DFT results

(101) surface of α-cristobalite SiO2 with a single-silanol density of 4.9 nm⁻², O atom (in C8H13HfO; bonded to C and Hf; accepting an H bond from O) of the adsorbed product of the step O-H* + Hf(MeCp)2Me(OMe) → O-Hf(MeCp)Me(OMe)* + MeCpH, adsorption density 0.61 nm⁻² / r2SCAN on r2SCAN+rVV10 geometries (remark: the product may have lower forms) / ground-state Bader charge of O -1.21 e / Bader charge on O in the core-hole state, including the charge of the hole -0.70 e / core-hole-induced increase in the adsorbate's Bader electron count (overestimates CT) 0.13
hydroxylated (-111) surface of monoclinic HfO2 with 2.3 terminal and 2.3 bridging OH groups per nm², surface O atom (bonded to H and Hf, and to Sn of the adsorbate; 0.1 Å above the adsorbate-free surface's top heavy atom) beside reacted Sn(NMe2)4 (turned into C8H25N4Sn (with H from the slab, on Hf and O)), adsorption density 0.76 nm⁻² / r2SCAN on r2SCAN+rVV10 geometries (remark: other products may be lower) / ground-state Bader charge of O -1.29 e / Bader charge on O in the core-hole state, including the charge of the hole -0.82 e
hydroxylated α-Al2O3(0001) surface with 15.3 bridging OH groups per nm², O atom (in CH3O3S; bonded to S; accepting 2 H bonds from O; one of 2 alike) of the adsorbed product of the step OH* + MeSO3H → O3SMe* + H2O, adsorption density 0.73 nm⁻² / r2SCAN on r2SCAN+rVV10 geometries (remark: the product may have lower forms) / ground-state Bader charge of O -1.35 e / Bader charge on O in the core-hole state, including the charge of the hole -0.75 e / core-hole-induced increase in the adsorbate's Bader electron count (overestimates CT) 0.11 / range of initial-state O 1s core-level shifts among like atoms (max − min) 0.06 eV